Computed values

TiNb2V (space group #216), (110) surface, 9.0-Å-thick slab by AM05 => net magnetic moment μ 0.33 Bohr magnetons per atom
Mn4Fe2PtNi3 (space group #99), (110) surface, 6.0-Å-thick slab by HSE06 => net magnetic moment μ 2.40 Bohr magnetons per atom
Co2Ag3Cu (space group #156), (11-20) surface, 8.1-Å-thick slab by PBEsol => net magnetic moment μ 0.55 Bohr magnetons per atom
Li3SmBi2 (space group #164), (11-20) surface, 7.0-Å-thick slab by PBEsol => net magnetic moment μ 0.88 Bohr magnetons per atom
Li2OsCl6 (space group R-3), sheet, 1 layer by LDA => net magnetic moment μ 0.22 Bohr magnetons per atom
Co3PtNi2 (space group C2/m), (100) surface, 11.4 Å film by LDA => net magnetic moment μ 1.15 Bohr magnetons per atom
CuS2C2O6F6 (space group P-1), sheet, 2 layers by r2SCAN+D4 => net magnetic moment μ 0.06 Bohr magnetons per atom
Ta2WMn (space group #123), (110) surface, 6.6-Å-thick slab by PBEsol => net magnetic moment μ 0.21 Bohr magnetons per atom
neodymium dioxide (NdO2) (space group #12), (010) surface, 4.0-Å-thick slab by r2SCAN => net magnetic moment μ 1.00 Bohr magnetons per atom
Y6CoBr10 (space group #2), (001) surface, 8.4-Å-thick slab by optB88-vdW => net magnetic moment μ 0.05 Bohr magnetons per atom
KRbCoF6 (space group F-43m) by WC (remark: doubtful: the run may have ended in a false, metastable or unconverged electronic or spin state) => net magnetic moment μ 0.47 Bohr magnetons per atom
Co4NiPd3 (space group #187) by PBEsol => net magnetic moment μ 1.10 Bohr magnetons per atom
YFeO3 orthoferrite by PBEsol => net magnetic moment μ 0.56 Bohr magnetons per atom
MoIr2, film, in (001) orientation,, thickness ≈ 11 Å, indexed as {0001} in the underlying hexagonal cell, Co substituted for the outermost Ir by r2SCAN => net magnetic moment μ 0.41 Bohr magnetons per atom
SrMn2Si2 (space group #69) by r2SCAN => net magnetic moment μ 1.57 Bohr magnetons per atom
KCoCl3 (space group #194), (10-10) surface, 5.9-Å-thick slab by PBEsol => net magnetic moment μ 0.60 Bohr magnetons per atom
NdIrP (space group #109) by BLYP+U => net magnetic moment μ 1.03 Bohr magnetons per atom
WCo (space group #166) by HSE06 => net magnetic moment μ 0.95 Bohr magnetons per atom
Co6PdNi (space group #156), (11-20) surface, 5.0-Å-thick slab by r2SCAN => net magnetic moment μ 1.58 Bohr magnetons per atom
BaIrPdO6 (space group #149) by BEEF-vdW => net magnetic moment μ 0.33 Bohr magnetons per atom
MnRu5Al4 (space group #123) by PBEsol+SOC => net magnetic moment μ 0.22 Bohr magnetons per atom
L12 FePd3, (311) surface, 4.6-Å-thick slab by HSE06 (remark: doubtful: the cells may be in different spin or electronic states, so their differences needn't come from the stated change) => net magnetic moment μ 1.15 Bohr magnetons per atom
CoPtNi2 (space group #119) by PBEsol => net magnetic moment μ 0.85 Bohr magnetons per atom
BaLaFeO4 (space group #107) by HSE06 => net magnetic moment μ 0.71 Bohr magnetons per atom
Pt6Ni5P (space group Immm) by HSE12s => net magnetic moment μ 0.60 Bohr magnetons per atom
CsVSe2 (space group #15), (100) surface, 10.5-Å-thick slab by vdW-DF-cx => net magnetic moment μ 0.38 Bohr magnetons per atom
Cr2Co3Ir3 (space group Fmmm) by PBEsol+SOC (remark: doubtful) => net magnetic moment μ 0.01 Bohr magnetons per atom
ScAu, film, in (110) orientation,, ≈14 Å thick, Sc → Mn substitution at the outermost Sc sites by MS-PBEl => net magnetic moment μ 0.79 Bohr magnetons per atom
Sr2Ni3, film, in (100) orientation,, ≈8 Å thick, Sr → Ca substitution at the outermost Sr sites by r2SCAN => net magnetic moment μ 0.22 Bohr magnetons per atom
silver nickelate (AgNiO2), film, in (100) orientation,, slab thickness of about 10 Å, indexed in the ordered cell, O atoms nearest the surface replaced with Se by r2SCAN => net magnetic moment μ 0.34 Bohr magnetons per atom
FeRuPd2Ni4B4 (space group #38) by LDA => net magnetic moment μ 0.20 Bohr magnetons per atom
Co2PtNi2, (110) film, about 7 Å thick (on the ordered crystal's own axes), with Al for the outermost Pt by PBEsol => net magnetic moment μ 0.90 Bohr magnetons per atom